Within LDA, ordered Sr0.5Ca0.5O [P-6m2] is found to have a volume of 15 Å3/atom.
Within PBE, KLaO6Ti2 [Amm2] (at 8 GPa) is found to have a volume of 12 Å3/atom.
Within MACE-MPA-0 (machine-learned potential), Li3Mn3O8Sb [C2/m] (+1.2% biaxial strain in the (001) plane) is found to have a volume of 11 Å3/atom.
SSeZr [P3m1] was studied in optB88-vdW, where its volume equals 24 Å3/atom.